Computed values

compound	case	method	remark	result
step H2* + F* → HF* + H* on Rh(111) with a preadsorbed F coverage of 11.9 nm⁻²	in-plane cell area 1.01 nm²	harmonic transition-state theory on r2SCAN+rVV10//rev-vdW-DF2	the same calculation in rev-vdW-DF2 missed its lab check on clean surfaces' barriers; the slab's lower magnetic state isn't used	log10 of the forward rate constant in s⁻¹ (200 °C, per site at unit coverages) 9.9; log10 of the forward rate constant in s⁻¹ (300 °C, per site at unit coverages) 10.3; log10 of the forward rate constant in s⁻¹ (400 °C, per site at unit coverages) 10.6
the reaction Ir(MeCp)(cod)* → Ir(cyclo[CCH2CH2CHCHCH2CH2CH])(MeCp)* + H* on Ir(211) precovered with 1.1 (MeCp) per nm²	1.82 nm² cell, cod: 1,5-cyclooctadiene	harmonic transition-state theory on r2SCAN+rVV10//rev-vdW-DF2	the same calculation in rev-vdW-DF2 missed its lab check on clean surfaces' barriers; an adsorbate's ring lies on the surface, and has nearly left its metal; may be too fast, as any rise to the separated fragments isn't counted	log10 of the forward rate constant in s⁻¹ (200 °C) 12.9; log10 of the forward rate constant in s⁻¹ (300 °C) 12.9; log10 of the forward rate constant in s⁻¹ (400 °C) 12.9
dissociation of adsorbed MoOCl4 into adsorbed MoCl4 and O on CO-precovered Mo(110) (10.7 CO per nm²)	in-plane cell area 1.12 nm²	harmonic transition-state theory on optB88-vdW//rev-vdW-DF2	the same calculation in rev-vdW-DF2 missed its lab check on clean surfaces' barriers; a pose with a barely broken bond is lower; an adsorbed state may be short-lived; it may split as it lands; the layer rearranges into a higher form than its reference, and a lower one may exist; only an estimate, as no saddle converged	log10 of the forward rate constant in s⁻¹ (200 °C) 7.6; log10 of the forward rate constant in s⁻¹ (300 °C) 8.1; log10 of the forward rate constant in s⁻¹ (400 °C) 8.5
reaction Ru(dmpd)2* → Ru(dmpd)* + dmpd* on Ru(0001) precovered with 7.5 O per nm²	1.59 nm² cell, dmpd: 2,4-dimethylpentadienyl	harmonic transition-state theory on rev-vdW-DF2	this method missed its lab check on clean surfaces' barriers; the barrier may be far too high, as the path may not begin at the reactant's lowest pose; DFT didn't follow the whole path; the saddle is mainly another motion than the bond's breaking; may be too fast, as any rise to the separated fragments isn't counted	log10 of the forward rate constant in s⁻¹ (200 °C) 6.1; log10 of the forward rate constant in s⁻¹ (300 °C) 7.4; log10 of the forward rate constant in s⁻¹ (400 °C) 8.3